First-principles data

formula; space group; system; functional; remark; result
orthorhombic GaAlTiCd; Pmmm; 1 + 1 superlattice; DFT (LDA); -; atomic volume 16 Å³/atom
tetragonal NiPt₂Pd₂Fe₃; P4/nmm; 2 + 2 superlattice; rVV10; -; net magnetization 1.4 μ_B/atom
rhombohedral Hf₂Mg; R3̄m; -; DFT (PBEsol); -; K_0 81 GPa
LaYCo2Bi4; P4mm; 1 + 1 superlattice; MACE-MPA-0 (machine-learned potential); -; E_form -0.4 eV atom⁻¹
In2Ga2PN2Sb; C2; 1 + 1 superlattice; DFT (r2SCAN); -; calculated E_g 0.2 eV
monoclinic Cu₃TiHf; P2₁/m; 2 + 2 superlattice; DFT (PBEsol); -; net magnetization 0.0 μ_B/atom
CoSe; -; freestanding sheet, two layers, turned 180°, Se over Co; DFT (r2SCAN); -; work function φ 4.5 eV
orthorhombic Ni₃Cu₃Ti₄; Cmme; 2 + 2 superlattice; HSEsol; -; DOS within ~0.4 eV of E_F 0.481 states/eV per atom
rhombohedral NbSeS; R3m; 1 + 1 superlattice; rev-vdW-DF2; -; "DOS within ~0.4 eV of E_F 0.727 states/eV per atom; arithmetic mean of the Voigt and Reuss shear moduli 27.59 GPa; Young's modulus E in the Hill approximation 69.80 GPa; C11 160.3 GPa; C12 53.77 GPa; C13 10.20 GPa"
Mg2C3; C2/m; -; hybrid DFT (HSE06); -; calculated E_g 2.4 eV
orthorhombic WZr₂SiGe; Pmc2₁; 2 + 2 superlattice; DFT (LDA); doubtful: it includes the strain energy of another functional's geometry; E_form -0.7 eV atom⁻¹
orthorhombic W₄B₃C₃; Amm2; 1 + 1 superlattice; r²SCAN+SOC; -; calculated E_g 0.0 eV
La2C2N4BrCl; Pm; 1 + 1 superlattice; SevenNet-0 (machine-learned potential); -; E_form -1.3 eV atom⁻¹
orthorhombic Pt₃Pd₃Nb₂; Pmmn; 2 + 2 superlattice; DFT (PBEsol); -; DOS within ~0.4 eV of E_F 0.523 states/eV per atom
Cu2AlGaO4; P-3m1; 1 + 1 superlattice; DFT (PBEsol); -; m_e* 0.55 mₑ
triclinic AlInGaScN₄; P1; 2 + 2 superlattice; DD-r²SCANH; doubtful: the cells may differ in a second way, such as a distortion that only some of them made, so their differences needn't come from the stated change; calculated E_g 3.6 eV